DFT results

At the DFT-r2SCAN level, the Ni_Ta defect in rhombohedral double perovskite Ba2BiTaO6 (1/4 substitution) shows an a-axis lattice constant of 6.001 angstrom, a cell length c of 14.63 angstrom, an average distance from the dopant site to its 6 nearest neighbors of 1.995 angstrom and a relative change in mean atomic volume of -3.596 %.